Q: What does DFT-r2SCAN give for Zn substituting for Mg (site 1 of 3) in Ca6Mg5Al (C2/m) (1 in 10) (remark: doubtful: it includes the strain energy of another functional's geometry)?
A: The substitution energy E_sub is -0.2 eV.

Task: estimate the DFT-r2SCAN result for V substituting for Cu (next to 4 Al and 4 Cu) in beta1-Cu3Al (Fm-3m) (1 in 24).
Answer: substitution energy E_sub 0.8 eV

Task: estimate the DFT-r2SCAN result for Bi at the As position (site 5 of 7) in monoclinic InGa₆As₇ (No. 8) (substituted fraction x = 1/21).
Answer: substitution energy E_sub 1.2 eV

Q: What does DFT-HSE06 give for Ga at the Zn position in tetragonal AgCuZnGeTe₄ (No. 82) (substituted fraction x = 1/5) (remark: doubtful: it includes the strain energy of another functional's geometry)?
A: The substitution energy E_sub is 0.7 eV.

Q: What does r2SCAN+SOC give for Ga at the Al position in cubic Pt₇Al (No. 225) (substituted fraction x = 1/4)?
A: The substitution energy E_sub is 1.0 eV.

Q: What does r2SCAN+rVV10 give for Sn substituting for Al (site 2 of 2) in ScAl2B3N6 (Cm) (1 in 6)?
A: The substitution energy E_sub is 6.3 eV.

Task: estimate the r2SCAN+SOC result for Ta at the Mo position (next to 2 Mo, 8 Pt and 2 W) in monoclinic WMoPt₂ (No. 6) (substituted fraction x = 1/8) (remark: doubtful: it includes the strain energy of another functional's geometry).
Answer: substitution energy E_sub -0.7 eV

Task: estimate the DFT-HSE06 result for Hf at the Ca position in tetragonal CaSi₂ (No. 141) (substituted fraction x = 1/10) (remark: doubtful: it includes the strain energy of another functional's geometry).
Answer: substitution energy E_sub 0.8 eV

Q: What does optB88-vdW give for In at the Al position (site 2 of 2) in tetragonal NbPt₁₂Al₃ (No. 123) (substituted fraction x = 1/6) (remark: doubtful: it includes the strain energy of another functional's geometry)?
A: The substitution energy E_sub is 1.4 eV.

Q: What does DFT-PBEsol give for S at the N position (next to 6 Ta) in trigonal Ta₂Nb₄C₃N₃ (No. 164) (substituted fraction x = 1/12)?
A: The substitution energy E_sub is 2.1 eV.

Q: What does DFT-PBEsol give for W at the Ta position (site 2 of 3) in monoclinic Ta₆NbN₇ (No. 6) (substituted fraction x = 1/12)?
A: The substitution energy E_sub is 1.7 eV.

Q: What does MS-PBEl give for Sn at the Bi position in cubic Bi₂Pd (No. 205) (substituted fraction x = 1/16) (remark: doubtful: it includes the strain energy of another functional's geometry)?
A: The substitution energy E_sub is -0.1 eV.

Task: estimate the DFT-r2SCAN result for Rh at the Ti position in antiferrodistortive SrTiO₃ (substituted fraction x = 1/8) (remark: doubtful: two programs disagree under PBEsol).
Answer: substitution energy E_sub 8.0 eV

Task: estimate the DFT-r2SCAN result for As at the Se position in 2H-NbSe₂ (substituted fraction x = 1/16) (remark: doubtful: it includes the strain energy of another functional's geometry).
Answer: substitution energy E_sub 1.7 eV

Q: What does DFT-r2SCAN give for Si at the Sb position in cubic La₃Sb (No. 221) (substituted fraction x = 1/8)?
A: The substitution energy E_sub is 1.5 eV.

Task: estimate the DFT-PBEsol result for B at the Ga position (site 4 of 4) in monoclinic Ga₄Al₃N₇ (No. 8) (substituted fraction x = 1/8).
Answer: substitution energy E_sub 0.1 eV

Q: What does optB88-vdW give for Pd substituting for Al in CuAlTe2 (I-42d) (1 in 8) (remark: doubtful: it includes the strain energy of another functional's geometry)?
A: The substitution energy E_sub is 1.8 eV.

Q: What does DFT-PBEsol give for Se at the Te position (site 1 of 5) in monoclinic Cd₄Zn₂STe₅ (No. 8) (substituted fraction x = 1/15)?
A: The substitution energy E_sub is -0.5 eV.

Task: estimate the MACE-MPA-0 (machine-learned potential) result for P substituting for S (next to 1 Co and 3 Cr) in Cr4CoGaS8 (F-43m) (1 in 32).
Answer: substitution energy E_sub 0.8 eV

Q: What does DFT (LDA) give for Sn at the Al position (site 1 of 2) in monoclinic In₂AlAs₃ (No. 6) (substituted fraction x = 1/4) (remark: doubtful: it includes the strain energy of another functional's geometry)?
A: The substitution energy E_sub is 1.3 eV.

Q: What does DFT-PBEsol give for Y substituting for La (site 4 of 4) in Ba3La4O9 (R3) (1 in 8)?
A: The substitution energy E_sub is -0.9 eV.

Q: What does MS1 give for Br at the Cl position in trigonal Na₃CrCl₆ (No. 163) (substituted fraction x = 1/24) (remark: doubtful: it includes the strain energy of another functional's geometry)?
A: The substitution energy E_sub is 0.4 eV.

Task: estimate the DFT-PBEsol result for Mn at the Ti position (site 3 of 4) in trigonal WTi₂C₂Si (No. 156) (substituted fraction x = 1/16) (remark: doubtful: the cells may differ in a second way, such as a distortion that only some of them made, so their differences needn't come from the stated change).
Answer: substitution energy E_sub 1.7 eV

Task: estimate the PET-MAD-S 1.6 (machine-learned potential) result for P at the Sn position in pyrite-type SnO₂ (substituted fraction x = 1/8).
Answer: substitution energy E_sub 1.5 eV

Q: What does r2SCAN+rVV10 give for Au substituting for Ru in YRu2Ga2B (P4/mmm) (1 in 8)?
A: The substitution energy E_sub is 1.9 eV.

Q: What does DFT-PBEsol give for Sn at the Zr position in rhombohedral Zr₂ZnN (No. 166) (substituted fraction x = 1/14)?
A: The substitution energy E_sub is 1.7 eV.

Q: What does r2SCAN+rVV10 give for As at the Se position in rhombohedral Sn₃Ge₄SeTe₆ (No. 160) (substituted fraction x = 1/4)?
A: The substitution energy E_sub is 0.8 eV.

Q: What does SOGGA give for Pt at the Ir position (14-fold site) in tetragonal Mg₂Ir₅ZnB₂ (No. 127) (substituted fraction x = 1/20) (remark: doubtful: it includes the strain energy of another functional's geometry)?
A: The substitution energy E_sub is -0.6 eV.

Q: What does optPBE-vdW give for Cu substituting for Mn in MnAlF5 (Cmcm) (1 in 6) (remark: doubtful: it includes the strain energy of another functional's geometry)?
A: The substitution energy E_sub is 2.7 eV.

Q: What does r2SCAN+SOC give for Al at the Si position in tetragonal Mg₃Si₂ (No. 127) (substituted fraction x = 1/16) (remark: doubtful: it includes the strain energy of another functional's geometry)?
A: The substitution energy E_sub is 0.4 eV.

Q: What does r2SCAN+D3(BJ) give for B substituting for C in K2MgC2O6 (R-3m) (1 in 8)?
A: The substitution energy E_sub is -0.8 eV.

Q: What does r2SCAN+D3(BJ)-ATM give for Zn at the Mg position in orthorhombic MgSeO₄ (No. 62) (substituted fraction x = 1/8)?
A: The substitution energy E_sub is 3.2 eV.